Calculated properties

| crystal | symmetry | case | functional | remark | result |
|---|---|---|---|---|---|
| merenskyite (PdTe2) | - | - | DFT (PBEsol) | - | resistivity times mean free path, ρλ (along c) 13.57 10⁻¹⁶ Ω m² |
| Na2Sn2O3 | R-3m | - | DFT (PBE) | - | bulk modulus 36 GPa |
| Ge4 S2 Se1 Te1 | Pm, monoclinic | -1% isotropic strain within the (001) plane | PBE0@PBE | - | calculated band gap 1.39 eV |
| Br1 P1 Ti1 | P-6m2, hexagonal | +0.75% isotropic strain within the (0001) plane | rVV10 | without LO-TO splitting | top optical phonon 412 cm⁻¹ |
| Al2 Mn1 Ni1 | P4/mmm, tetragonal | - | r2SCAN meta-GGA | doubtful: it includes the strain energy of another functional's geometry | energy of formation -0.42 eV per atom |
| Ba6SiGeO10 | I-42m | -1% biaxial strain in the (110) plane | r2SCAN meta-GGA | doubtful | hole mass (harmonic mean over directions) 1.198 m_e |
| Al1 Ga5 P6 | Pm, monoclinic | - | DFT (PBEsol) | - | volume 20.1 Å³ per atom |
| beta-Cr2N | - | +0.75% isotropic strain within the (0001) plane | DFT (PBEsol) | - | density of states within about 0.2 eV of the Fermi level 0.993 states/eV per atom; energy relative to the unstrained cell 1.331 meV/atom; mean in-plane stress, positive in tension 3.067 GPa |